PBEsol run on Al diffusion along the (10-13)[1-210] symmetric tilt grain boundary in hcp Ru (remark: the same calculation in r2SCAN missed its lab check) finished: E_m(Al_Ru–V_Ru) along [1-210] = 1.21 eV, E_m(Al_Ru–V_Ru) along [30-3-2] = 2.95 eV